Simulation summary

r²SCAN predicts that tarbuttite (Zn2(PO4)(OH)) has a Frohlich binding (hole) of 404 meV and a Frohlich binding (electron) of 133 meV. r²SCAN gives InAlP2 (I-42d, tetragonal) a Frohlich binding (hole) of 19 meV and a Frohlich binding (electron) of 15 meV. r²SCAN gives RbNbTe2 (P-6m2, hexagonal) a Frohlich binding (hole) of 4 meV and a Frohlich binding (electron) of 6 meV. r²SCAN gives PrCuO2 (R-3m) a Frohlich binding (hole) of 150 meV and a Frohlich binding (electron) of 87 meV.